Computed values

[PET-OMat-S (machine-learned potential)] Zr4V2C3N3 (P3m1), neutral N vacancy (next to 6 V), 36-atom cell, from the pure elements: formation energy = 0.8 eV
[LAK] GaYGe (P3m1), neutral vacancy on the germanium sublattice, 24-atom cell, chemical potentials of the pure elements (remark: doubtful: it includes the strain energy of another functional's geometry): formation energy = 0.0 eV
[r2SCAN meta-GGA] Al₅InAs₆ (C2), neutral interstitial arsenic, 48-atom cell, chemical potentials of the pure elements: formation energy = 3.3 eV
[r2SCAN meta-GGA] double perovskite WCoCa₂O₆, neutral vacancy on the cobalt sublattice, 40-atom cell, chemical potentials of the pure elements (remark: doubtful): formation energy = 3.0 eV
[r2SCAN meta-GGA] SnNiY (P31m), neutral vacancy on the nickel sublattice (next to 6 Sn and 3 Y), 27-atom cell, chemical potentials of the pure elements: formation energy = 1.3 eV
[DFT-LDA] Rb₃PoH (R-3m), neutral vacancy on the hydrogen sublattice, 35-atom cell, chemical potentials of the pure elements (remark: doubtful: it includes the strain energy of another functional's geometry): formation energy = 1.5 eV
[r2SCAN+rVV10] Ir2CoAl4 (R-3m), neutral Al interstitial, 28-atom cell, from the pure elements: formation energy = -0.4 eV
[r2SCAN+D3(BJ)] CaMgAl4 (F-43m), neutral Al-on-Mg antisite, 48-atom cell, from the pure elements (remark: doubtful: it includes the strain energy of another functional's geometry): formation energy = 0.9 eV
[DFT (PBEsol)] HgIn₂Te₂ (P-1), neutral tellurium-on-indium antisite (next to 6 Te), 30-atom cell, chemical potentials of the pure elements: formation energy = 1.0 eV
[DFT (PBEsol)] NbPt12Al3 (P4/mmm), neutral Pt-on-Al antisite (site 2 of 2), 32-atom cell, from the pure elements (remark: doubtful): formation energy = 3.1 eV
[MACE-MPA-0 (machine-learned potential)] Sn₃Rh₉Y₃Si₂ (P-62m), neutral vacancy on the silicon sublattice, 34-atom cell, chemical potentials of the pure elements: formation energy = 2.8 eV
[r2SCAN+rVV10] Fe₈Mo₃W (P3m1), neutral vacancy on the iron sublattice (site 1 of 4), 36-atom cell, chemical potentials of the pure elements (remark: doubtful: it includes the strain energy of another functional's geometry): formation energy = 1.8 eV
[r2SCAN meta-GGA] Au2Cu2Sn (P4/mbm), neutral Cu vacancy, 30-atom cell, from the pure elements (remark: doubtful): formation energy = 0.1 eV
[HSE06 hybrid DFT] Rh₃Sc₂Y (P4/mmm), neutral rhodium-on-yttrium antisite, 24-atom cell, chemical potentials of the pure elements (remark: doubtful: it includes the strain energy of another functional's geometry): formation energy = 2.0 eV
[PET-OMat-S (machine-learned potential)] NiMnSTe (R3m), neutral nickel-on-sulfur antisite, 28-atom cell, chemical potentials of the pure elements (remark: doubtful: it includes the strain energy of another functional's geometry): formation energy = 2.6 eV
[SevenNet-0 (machine-learned potential)] Ni₉CeSi₂ (I4₁/amd), neutral silicon-on-nickel antisite (10-fold site), 24-atom cell, chemical potentials of the pure elements: formation energy = -0.8 eV
[r2SCAN meta-GGA] Al₇Au₃Ca (R-3c), neutral vacancy on the calcium sublattice, 44-atom cell, chemical potentials of the pure elements: formation energy = 3.1 eV
[BLYP+D3] SnZn₂SiN₄ (I-4), neutral zinc-on-silicon antisite, 40-atom cell, chemical potentials of the pure elements (remark: doubtful: it includes the strain energy of another functional's geometry): formation energy = 5.8 eV
[DFT (PBEsol)] Al₃Ga₂In₃N₈ (Cmm2), neutral vacancy on the gallium sublattice (site 1 of 2), 32-atom cell, chemical potentials of the pure elements (remark: doubtful: the cell, or its vacuum, may be too small for this result): formation energy = 6.0 eV
[DFT-LDA] LiSr2RuO6 (Fm-3m), neutral Sr vacancy, 40-atom cell, from the pure elements (remark: doubtful: it includes the strain energy of another functional's geometry): formation energy = 9.0 eV
[HSE06 hybrid DFT] ZnIrMg (C2/m), neutral iridium-on-magnesium antisite, 36-atom cell, chemical potentials of the pure elements (remark: doubtful: it includes the strain energy of another functional's geometry): formation energy = 1.9 eV
[HSE06 hybrid DFT] Nb₃HfCa₄N₈ (R-3m), neutral vacancy on the nitrogen sublattice (next to 3 Ca and 3 Nb), 32-atom cell, chemical potentials of the pure elements (remark: doubtful: it includes the strain energy of another functional's geometry): formation energy = 3.0 eV
[PET-OMat-S (machine-learned potential)] GaAgSc₂ (Fm-3m), neutral gallium-on-silver antisite, 32-atom cell, chemical potentials of the pure elements: formation energy = -0.5 eV
[r2SCAN+SOC] ZnY₄Se₃ (I4/mmm), neutral vacancy on the selenium sublattice (site 1 of 2), 32-atom cell, chemical potentials of the pure elements: formation energy = 4.7 eV
[mBEEF] Sn₂Hf₂S₅Se₃ (Pm), neutral vacancy on the selenium sublattice (site 3 of 3), 24-atom cell, chemical potentials of the pure elements (remark: doubtful: it includes the strain energy of another functional's geometry): formation energy = 3.6 eV
[SG4] Zr6AuBi2 (P31m), neutral H interstitial, 27-atom cell, from the pure elements (remark: doubtful: it includes the strain energy of another functional's geometry): formation energy = -0.7 eV
[DFT (PBEsol)] MoWGe₂Si₂ (P4/mmm), neutral vacancy on the molybdenum sublattice, 24-atom cell, chemical potentials of the pure elements: formation energy = 2.9 eV
[r2SCAN+rVV10] Al₂In₅As₆Sb (Cm), neutral hydrogen in an interstitial position, 28-atom cell, chemical potentials of the pure elements (remark: doubtful: it includes the strain energy of another functional's geometry): formation energy = 1.7 eV
[BLYP] NiCaSb₂ (P4/nmm), neutral vacancy on the antimony sublattice (4-fold site), 32-atom cell, chemical potentials of the pure elements (remark: doubtful: it includes the strain energy of another functional's geometry): formation energy = 1.7 eV
[PET-MAD-S 1.6 (machine-learned potential)] W₂CaB₆ (Immm), neutral calcium-on-tungsten antisite, 27-atom cell, chemical potentials of the pure elements: formation energy = 4.0 eV
[PET-OMAD-S (machine-learned potential)] Ta2MoN3 (P-6m2), neutral Mo vacancy, 24-atom cell, from the pure elements: formation energy = 0.5 eV
[SCAN+rVV10] Hg₃Se₂Te (Pmm2), neutral vacancy on the selenium sublattice (site 1 of 3), 24-atom cell, chemical potentials of the pure elements (remark: doubtful: it includes the strain energy of another functional's geometry): formation energy = 1.7 eV